Simulation summary

LaAgZn (space group P-6m2), on the lattice of LaAgCu | DFT-PBE | mean nearest-neighbour distance 2.852 Å | average distance from the Zn site to its 3 nearest neighbors 2.644 Å
ordered Ga0.5Al0.5N (space group P3m1, No. 156), (10-10) in-plane biaxial strain of -2.4%, no out-of-plane cell relaxation | DFT-PBE | mean nearest-neighbour distance 1.893 Å | shortest center-to-vertex distance in the Al coordination polyhedron 1.875 Å | maximum distance from Al to its first-shell neighbors 1.900 Å
NbW3Se5Te3 (space group Cm, No. 8), (100) in-plane biaxial strain of +3%, no out-of-plane cell relaxation | PBE+D3(BJ) | mean nearest-neighbour distance 2.608 Å | shortest center-to-vertex distance in the Te coordination polyhedron 2.728 Å | maximum distance from Te to its first-shell neighbors 2.740 Å
lead tin niobium oxide Pb3SnNb2O9 (space group P-3m1, No. 164), constrained to the Ba3SnNb2O9 lattice | DFT-PBEsol | mean nearest-neighbour distance 2.103 Å | avg. 1NN shell distance (Pb site) 2.825 Å